Computed values

[PBEsol] Li2Ga2SeS3 in C2: harmonic average of the effective mass of holes over crystal directions = 0.551 m_0, isotropic shear modulus μ (Hill approximation) = 20.47 GPa, aggregate Young's modulus Y (VRH) = 53.26 GPa, highest Gamma-point phonon wavenumber of the calculated cell = 379.1 cm⁻¹, E_mix (ref. LiGaS2 and LiGaSe2, both I-42d) = 2.790 meV per atom, Poisson's ratio (Voigt–Reuss–Hill average) = 0.301
[PBEsol] WIr2 intermetallic in Cmcm, in the WNi2 lattice: room-temperature resistivity = 10 μΩ·cm
[PBEsol] CaY2Ag2Au in I4mm: DOS near EF (about ±0.4 eV) = 0.677 states/eV per atom
[TM] hexagonal MnCoGe in P63/mmc, biaxially strained by +2.4% in the (10-10) plane: net magnetic moment μ = 1.3 μ_B/atom [measured: unstrained MnCoGe (Ni2In type, P63/mmc): saturation moment per atom = 0.9 μB]
[optPBE-vdW] SrLa2S2F4 in I4/mmm: ΔHf = -3.6 eV atom⁻¹
[r²SCAN] ZrTiSi2O8 in Immm (remark: without LO-TO splitting): highest optical phonon frequency at Γ = 884 cm⁻¹
[BEEF-vdW] CuIn2AsTe2 in I-4m2: bulk modulus B = 41 GPa
[r2SCAN+D3(BJ)] InGa5P3Sb3 in P3m1, at 3 GPa: volume per atom = 24 Å^3/atom
[HSE06+D3(BJ)] FeS in P4/nmm: DOS near EF (about ±0.2 eV) = 0.279 states/eV per atom, Fermi velocity averaged over the Fermi surface = 4.909 10⁵ m/s
[r²SCAN] WAl5 intermetallic in R32, +1.2% strain applied along the [1-100] axis: frequency of the lowest Γ-point optical mode (negative values denote imaginary frequencies) = 157.5 cm⁻¹
[PBEsol] lanthanum tin phosphide La3SnP4 in Pm-3m: volume per atom = 26 Å^3/atom
[HSE06] ZnTlAlSe3Te in P1, -1.5% biaxial strain in the (001) plane, other dimensions held: calculated band-gap energy = 1.3 eV